Relaxed structures from a DFT study of AlMe2(OiPr) adsorbed on fluorinated rutile SnO2(110), with 4.7 terminal F and 4.7 bridging F per nm²

They can include metastable forms and reference structures, such as a clean host or a free molecule. Learned potentials proposed many of the starting structures, and made any amorphous part.

A slab (AlC5F24H13O85Sn48), relaxed in r2SCAN+rVV10 with the first 78 atoms held:
176
Lattice="11.7086 0 0 4.0184 10.9974 0 0 0 38" pbc="T T F"
F 2.622 1.834 5.001
F 5.241 3.667 5.001
F 7.865 5.499 5.001
F 10.487 7.33 5.001
F 13.108 9.16 5.001
F 4.019 10.996 5
F 7.162 0.92 5.77
F 9.783 2.751 5.77
F 12.404 4.586 5.769
F 3.317 6.419 5.77
F 5.939 8.251 5.77
F 8.559 10.085 5.769
Sn 11.705 0.003 6.897
Sn 2.618 1.837 6.897
Sn 5.239 3.67 6.898
Sn 7.86 5.502 6.898
Sn 10.481 7.336 6.897
Sn 13.102 9.168 6.897
O 9.626 0.186 7.003
O 4.697 1.655 7.011
O 12.247 2.019 7.004
O 7.318 3.487 7.01
O 3.159 3.853 7.006
O 9.939 5.321 7.011
O 5.781 5.686 7.006
O 12.559 7.154 7.012
O 8.402 7.519 7.005
O 3.473 8.987 7.01
O 11.023 9.352 7.005
O 6.094 10.82 7.011
Sn 5.851 0.004 7.1
Sn 8.472 1.837 7.101
Sn 11.093 3.67 7.098
Sn 13.714 5.503 7.1
Sn 4.627 7.336 7.1
Sn 7.248 9.169 7.099
O 7.161 0.921 8.353
O 9.782 2.755 8.352
O 12.402 4.587 8.352
O 3.316 6.42 8.352
O 5.937 8.254 8.352
O 8.558 10.087 8.352
O 11.704 0.006 8.982
O 2.617 1.838 8.983
O 5.239 3.671 8.984
O 7.86 5.503 8.984
O 10.481 7.336 8.983
O 13.102 9.17 8.983
Sn 1.308 0.92 10.277
Sn 3.929 2.753 10.277
Sn 6.55 4.586 10.278
Sn 9.171 6.419 10.278
Sn 11.792 8.252 10.277
Sn 14.413 10.085 10.277
O 9.217 0.771 10.363
Sn 7.162 0.921 10.416
O 5.106 1.071 10.364
O 11.839 2.604 10.364
Sn 9.783 2.753 10.415
O 7.727 2.903 10.363
O 2.751 4.437 10.364
Sn 12.404 4.586 10.414
O 10.348 4.736 10.364
O 5.373 6.27 10.362
Sn 3.317 6.42 10.415
O 12.969 6.569 10.362
O 7.994 8.103 10.363
Sn 5.938 8.252 10.415
O 3.882 8.402 10.363
O 10.614 9.936 10.362
Sn 8.559 10.085 10.415
O 6.503 10.235 10.362
O 11.706 0.004 11.594
O 2.618 1.837 11.595
O 5.239 3.671 11.595
O 7.86 5.504 11.595
O 10.482 7.336 11.595
O 13.102 9.169 11.594
O 7.142 0.914 12.455
O 9.795 2.77 12.454
O 12.415 4.602 12.469
O 3.314 6.426 12.473
O 5.933 8.257 12.473
O 8.541 10.08 12.47
Sn 11.702 0.008 13.629
Sn 2.619 1.837 13.634
Sn 5.237 3.672 13.631
Sn 7.859 5.505 13.632
Sn 10.481 7.334 13.633
Sn 13.101 9.174 13.628
O 9.645 0.162 13.691
O 4.679 1.684 13.736
Sn 8.471 1.839 13.7
O 12.27 1.99 13.718
O 7.299 3.516 13.719
O 3.184 3.819 13.734
O 9.918 5.347 13.735
O 5.807 5.649 13.738
O 8.425 7.484 13.734
O 11.044 9.32 13.72
Sn 11.113 3.68 13.757
Sn 13.72 5.508 13.795
O 12.539 7.195 13.755
Sn 4.628 7.336 13.784
O 3.445 9.027 13.761
Sn 7.241 9.166 13.797
O 6.063 10.854 13.755
Sn 9.854 10.987 13.758
O 7.206 0.907 15.065
O 9.782 2.706 15.067
O 12.393 4.577 15.119
O 3.323 6.416 15.109
O 5.938 8.246 15.111
O 8.571 10.092 15.119
O 11.63 0.081 15.742
O 2.603 1.856 15.733
O 5.265 3.634 15.734
O 7.886 5.467 15.735
O 10.468 7.354 15.732
O 13.06 9.267 15.741
Sn 1.303 0.932 16.978
Sn 3.91 2.776 16.979
Sn 6.538 4.604 16.973
Sn 9.156 6.445 16.983
Sn 11.784 8.262 16.969
Sn 14.45 10.035 16.974
Sn 7.082 0.942 17.065
Sn 9.789 2.834 17.068
O 2.766 4.416 17.125
O 5.392 6.24 17.11
O 12.948 6.62 17.086
O 8.008 8.081 17.121
O 3.872 8.415 17.094
O 6.464 10.272 17.095
O 5.074 1.12 17.167
O 11.816 2.581 17.19
O 7.724 2.906 17.166
Sn 12.413 4.615 17.198
O 10.311 4.783 17.17
Sn 3.319 6.416 17.185
Sn 5.94 8.248 17.188
O 10.647 9.95 17.179
Sn 8.53 10.085 17.2
O 9.249 0.724 17.533
F 2.61 1.849 18.328
F 5.257 3.661 18.332
F 7.862 5.482 18.333
F 10.478 7.357 18.329
F 13.107 9.152 18.339
F 4.031 10.985 18.335
F 12.344 4.612 19.11
F 3.289 6.438 19.096
F 5.935 8.263 19.097
F 8.586 10.133 19.11
F 7.355 1.003 19.215
F 9.623 2.595 19.213
Al 9.081 0.957 19.413
H 12.182 1.763 20.222
H 3.349 8.674 20.191
O 9.774 0.062 20.572
H 12.618 8.633 20.878
H 4.43 9.907 20.869
H 1.702 2.785 20.953
C 3.582 9.258 21.083
C 0.847 2.146 21.175
H 11.14 3.776 21.331
C 14.09 10.059 21.54
H 1.201 1.289 21.752
C 12.866 9.196 21.78
C 11.472 2.916 21.914
H 3.88 8.55 21.859
H 10.604 2.284 22.118
H 12.007 9.805 22.066
H 14.342 10.599 22.461
H 13.061 8.48 22.579
H 11.837 3.289 22.873

A slab (AlC5F24H13O85Sn48), relaxed in r2SCAN+rVV10 with the first 78 atoms held:
176
Lattice="11.7086 0 0 4.0184 10.9974 0 0 0 38" pbc="T T F"
F 2.622 1.834 5.001
F 5.241 3.667 5.001
F 7.865 5.499 5.001
F 10.487 7.33 5.001
F 13.108 9.16 5.001
F 4.019 10.996 5
F 7.162 0.92 5.77
F 9.783 2.751 5.77
F 12.404 4.586 5.769
F 3.317 6.419 5.77
F 5.939 8.251 5.77
F 8.559 10.085 5.769
Sn 11.705 0.003 6.897
Sn 2.618 1.837 6.897
Sn 5.239 3.67 6.898
Sn 7.86 5.502 6.898
Sn 10.481 7.336 6.897
Sn 13.102 9.168 6.897
O 9.626 0.186 7.003
O 4.697 1.655 7.011
O 12.247 2.019 7.004
O 7.318 3.487 7.01
O 3.159 3.853 7.006
O 9.939 5.321 7.011
O 5.781 5.686 7.006
O 12.559 7.154 7.012
O 8.402 7.519 7.005
O 3.473 8.987 7.01
O 11.023 9.352 7.005
O 6.094 10.82 7.011
Sn 5.851 0.004 7.1
Sn 8.472 1.837 7.101
Sn 11.093 3.67 7.098
Sn 13.714 5.503 7.1
Sn 4.627 7.336 7.1
Sn 7.248 9.169 7.099
O 7.161 0.921 8.353
O 9.782 2.755 8.352
O 12.402 4.587 8.352
O 3.316 6.42 8.352
O 5.937 8.254 8.352
O 8.558 10.087 8.352
O 11.704 0.006 8.982
O 2.617 1.838 8.983
O 5.239 3.671 8.984
O 7.86 5.503 8.984
O 10.481 7.336 8.983
O 13.102 9.17 8.983
Sn 1.308 0.92 10.277
Sn 3.929 2.753 10.277
Sn 6.55 4.586 10.278
Sn 9.171 6.419 10.278
Sn 11.792 8.252 10.277
Sn 14.413 10.085 10.277
O 9.217 0.771 10.363
Sn 7.162 0.921 10.416
O 5.106 1.071 10.364
O 11.839 2.604 10.364
Sn 9.783 2.753 10.415
O 7.727 2.903 10.363
O 2.751 4.437 10.364
Sn 12.404 4.586 10.414
O 10.348 4.736 10.364
O 5.373 6.27 10.362
Sn 3.317 6.42 10.415
O 12.969 6.569 10.362
O 7.994 8.103 10.363
Sn 5.938 8.252 10.415
O 3.882 8.402 10.363
O 10.614 9.936 10.362
Sn 8.559 10.085 10.415
O 6.503 10.235 10.362
O 11.706 0.004 11.594
O 2.618 1.837 11.595
O 5.239 3.671 11.595
O 7.86 5.504 11.595
O 10.482 7.336 11.595
O 13.102 9.169 11.594
O 7.177 0.933 12.47
O 9.781 2.757 12.476
O 12.402 4.59 12.476
O 3.302 6.411 12.472
O 5.924 8.241 12.452
O 8.573 10.093 12.45
Sn 11.705 0.006 13.633
Sn 2.617 1.838 13.633
Sn 5.236 3.67 13.633
Sn 7.859 5.502 13.625
Sn 10.484 7.337 13.624
Sn 13.106 9.172 13.633
O 9.652 0.155 13.738
O 4.675 1.686 13.727
O 12.273 1.984 13.745
O 7.292 3.522 13.746
O 3.181 3.818 13.741
O 9.913 5.359 13.747
O 5.801 5.653 13.726
O 12.539 7.191 13.745
O 8.424 7.489 13.715
O 3.453 9.018 13.729
Sn 7.247 9.168 13.705
O 11.049 9.323 13.726
O 6.073 10.848 13.716
Sn 5.868 0.017 13.753
Sn 8.478 1.842 13.799
Sn 11.094 3.672 13.788
Sn 13.71 5.5 13.8
Sn 4.611 7.325 13.759
O 8.546 10.081 15.045
O 7.153 0.908 15.125
O 9.785 2.752 15.119
O 12.404 4.585 15.12
O 3.331 6.427 15.129
O 5.95 8.259 15.056
O 2.637 1.804 15.742
O 5.223 3.67 15.739
O 7.83 5.536 15.725
O 10.465 7.374 15.723
O 13.113 9.181 15.741
O 4.036 10.975 15.743
Sn 9.18 6.412 16.938
Sn 1.296 0.936 16.979
Sn 3.917 2.759 16.991
Sn 6.548 4.577 16.963
Sn 11.8 8.252 16.964
Sn 14.416 10.094 16.996
O 11.856 2.581 17.146
O 7.696 2.929 17.136
O 10.32 4.771 17.105
O 12.954 6.608 17.131
Sn 5.941 8.246 17.07
Sn 8.559 10.098 17.052
O 9.239 0.743 17.158
Sn 7.166 0.92 17.207
O 5.061 1.077 17.188
Sn 9.781 2.759 17.196
O 2.767 4.409 17.157
Sn 12.397 4.595 17.2
O 5.422 6.266 17.195
Sn 3.315 6.418 17.211
O 8.017 8.091 17.195
O 3.904 8.448 17.21
O 10.598 9.888 17.19
O 6.489 10.247 17.218
F 5.243 3.675 18.344
F 7.863 5.523 18.328
F 10.472 7.327 18.333
F 13.092 9.167 18.348
F 0.015 0.007 18.362
F 2.614 1.818 18.358
F 7.098 0.844 19.134
F 9.739 2.821 19.118
F 12.344 4.656 19.121
F 3.379 6.454 19.136
F 8.388 9.989 19.222
F 6.247 8.291 19.267
H 9.244 5.161 20.168
Al 7.408 9.046 20.298
H 6.758 5.947 20.362
H 10.135 9.284 20.493
H 10.787 7.649 20.712
O 8.712 7.802 20.77
C 10.037 8.356 21.05
C 9.361 5.455 21.209
H 10.408 5.687 21.394
C 6.965 6.228 21.393
H 6.064 10.859 21.401
C 8.421 6.571 21.592
H 6.296 7.039 21.69
H 9.112 4.582 21.815
C 6.695 10.046 21.772
H 6.726 5.373 22.026
H 10.116 8.539 22.122
H 6.08 9.449 22.448
H 7.487 10.508 22.368
H 8.599 6.901 22.621
